Computed values

transition state of the gas-phase ligand exchange Ni(Me-amd)2 + SiH2Cl2 → Ni(Me-amd)Cl + SiH2ClN(C(CH3)(NCH3))(CH3), singlet path; Me-amd: N,N'-dimethylacetamidinate by ωB97X-D3(BJ) (remark: spin-contaminated) -> imaginary-mode wavenumber (magnitude) 64 cm-1, Hirshfeld partial charge summed over the first reactant's atoms 0.34 e, absolute net spin population of the first-reactant fragment 0.05
ZrCl$_4$ + HBr → ZrBrCl$_3$ + HCl protolysis transition state in the gas phase, singlet PES by ωB97X-D3(BJ) -> imaginary-mode wavenumber (magnitude) 395 cm-1, Hirshfeld partial charge summed over the first reactant's atoms -0.02 e